First-principles data

Crystal; Symmetry; Case; Functional; Result
Fe3Ni3Pt; I4mm; -; r2SCAN; volume 11.9 Å³ per atom
tetragonal Al8Fe4Zr; I4/mmm, No. 139; neutral antisite iron on the aluminum sublattice (12-fold site), supercell of 26 atoms; PBEsol+DMFT; "largest lasting moment of a d shell in the paramagnet 1.503 μB; largest instantaneous moment of a d shell 2.154 μB"
LiCaAs; -; (001) film, about 8 Å thick; HISS; ionization potential 3.00 eV
α-Mg2C3; -; -; r2SCAN; theoretical smallest direct gap 2.984 eV